Calculated properties

VCr [Pm-3m] | DFT (PBEsol) | elastic stiffness c44: 34.57 GPa | Hill-averaged Poisson ratio: 0.385 | isotropic aggregate VP: 6.685 km s⁻¹ | transverse sound velocity vt of the polycrystalline aggregate: 2.889 km s⁻¹ | Debye temperature derived from elastic moduli: 425.7 K